Simulation summary

F⁻-induced Ge–Si bond scission in the SiGe model cluster GeH3-SiH3 in water, 3 more waters included explicitly, 1 mol dm⁻³ etchant, proceeds directly with no adduct
functional: DLPNO-CCSD(T)/CBS//B3LYP-D4 plus ωB97M-V/SMD solvation
remark: this method missed its lab check; ωB97M-V's barriers for Ge and SiGe are far above those from measured etch rates
Gibbs free energy barrier at 25 °C (largest rise from the reactants or any preceding minimum): 181.6 kJ/mol
log10 of the Eyring rate constant per bond (s⁻¹) at 25 °C and 1 M etchant: -19.0

interstitial oxygen in amorphous gallium zinc oxide (Ga:Zn = 2:1), peroxide-type site, coordination in charge state 0: O_a (Ga 1.90 Å, Zn 2.15 Å, Zn 2.31 Å), O_b (Zn 2.01 Å, Zn 2.04 Å)
functional: HSE06 hybrid DFT
remark: a learned potential made the glass; not checked against measurements, and a related check on crystals missed; a single hole may be bound too weakly; one site in one model
effective U of the defect: -0.18 eV